DFT results

compound & case & functional & remark & segregation energy from a substitutional site in bulk W (negative if bound) [eV] \\
\hline
Si at the Σ17 (530)[001] symmetric tilt boundary in bcc W & solute at the W site with the most free volume, 1 atom per 0.88 nm² & r2SCAN & this method missed its lab check & -0.57 \\